Simulation summary

- Co6 Cu1 Ni7 (P3m1, trigonal): BLYP density of electronic states g(E) within roughly 0.4 eV on either side of the Fermi level 1.242 states/eV per atom, spin polarization near the Fermi level -67.64 %, max. atomic spin moment m_s 1.741 Bohr magnetons
- A15 Nb3Pt, nickel-on-platinum substitution (Ni_Pt), x_Ni = 12.5%: HSE06 (remark: doubtful: the average over energy may be far from the value at the Fermi level itself, and can even change the other way) density of electronic states g(E) within roughly 0.4 eV on either side of the Fermi level 0.839 states/eV per atom
- Y4SnPTe2 (P2/m), neutral Sn vacancy, 32-atom cell: r²SCAN+SOC density of electronic states g(E) within roughly 0.4 eV on either side of the Fermi level 0.380 states/eV per atom
- ScGeSe (P4/nmm), neutral Se vacancy, 24-atom cell: r2SCAN density of electronic states g(E) within roughly 0.4 eV on either side of the Fermi level 0.288 states/eV per atom
- La3 Ru1 (Pnma, orthorhombic): optB86b-vdW density of electronic states g(E) within roughly 0.4 eV on either side of the Fermi level 1.176 states/eV per atom
- Al2 La6 O1 (Fm-3m, cubic), neutral antisite lanthanum on the aluminum sublattice (La_Al), periodic cell with 36 atoms: HSE06 density of electronic states g(E) within roughly 0.4 eV on either side of the Fermi level 0.809 states/eV per atom
- In4 Mg1 Mn1 Se8 (R3m, rhombohedral), bismuth-on-selenium substitution (Bi_Se) (next to 3 In and 1 Mg), substitution level 1/16: PBEsol (remark: not the ground state) density of electronic states g(E) within roughly 0.4 eV on either side of the Fermi level 0.241 states/eV per atom, spin polarization near the Fermi level 49.51 %, net spin magnetic moment per cell 8.85 Bohr magnetons, max. atomic spin moment m_s 4.076 Bohr magnetons
- fcc iridium (Fm-3m, cubic), neutral lattice vacancy (V_Ir), periodic cell with 27 atoms: TPSS density of electronic states g(E) within roughly 0.4 eV on either side of the Fermi level 1.018 states/eV per atom